* MnZnF4 in C2/c: DFT (r2SCAN) formation enthalpy -2.7 eV atom⁻¹
* Al₂WTi₂ in P4/mbm, no. 127: rev-vdW-DF2 (remark: doubtful: it includes the strain energy of another functional's geometry) formation enthalpy -0.1 eV atom⁻¹